Formula; Space group; Functional; ΔH_f [eV atom⁻¹]
trigonal TiCaAs2O8; P-3, no. 147; r²SCAN; -2.21